Calculated properties

BiAuS2 (space group Pm) by r2SCAN+rVV10 → calculated direct band gap with SOC 0.71 eV
YAlO3 (space group Pnma), Y migration by the vacancy mechanism, charge: 3, path: the easiest by r2SCAN on a learned potential's paths → migration energy ΔE_m 4.12 eV